Formula  System  Method  Remark  Result
C at the coincidence interface of Ir(111) with TiN(001)  one solute atom per 1.02 nm², matched at 16:11 surface cells, rotated by 4.3°, TiN strained by 3.6% and 0.3%  RPBE  the same calculation in r2SCAN missed its lab check; an idealized interface, with no sites tried inside the TiN  Rice-Wang embrittlement energy per solute atom, signed negative for embrittlers and positive for cohesion enhancers, solute ending up on the TiN fracture surface 1.83 eV
In segregant at the Ta-terminated Cu(111)/WC-type TaN(0001) coincidence interface  solute coverage 1 atom per 0.66 nm², 4:3 coincidence cell, 30° rotation, TaN strained -0.6% and -0.6%  RPBE  the same calculation in r2SCAN missed its lab check; an idealized interface, with no sites tried inside the TaN; the conductor would break within itself first  Rice-Wang embrittlement energy per solute atom, signed negative for embrittlers and positive for cohesion enhancers, solute ending up on the TaN fracture surface -1.01 eV
interstitial O at the (211) twin boundary in C11b WSi2  1 solute atom per 0.85 nm²  r²SCAN  not checked against measurements  Rice-Wang ΔW_sep per solute, no solute migration to a better surface site after cleavage (< 0 embrittling) -2.13 eV; ΔW_sep per unit area, no solute redistribution after cleavage -0.40 J/m²; bulk-to-free-surface segregation energy of an interstitial solute in WSi2, solute left as cleaved (negative ⇒ segregation favoured) -4.41 eV
Ag at the Σ7 (321)[-111] symmetric tilt grain boundary in fcc Cu  one solute atom per 0.96 nm²  r²SCAN  only its sign was checked against measurements  change in ideal work of separation per segregant atom, Rice-Wang thermodynamic model, segregant at its most favourable site on either fracture surface (negative if embrittling) -0.28 eV; segregation-induced change in ideal work of fracture per unit area, solute at its most stable site on either fracture surface -0.05 J/m²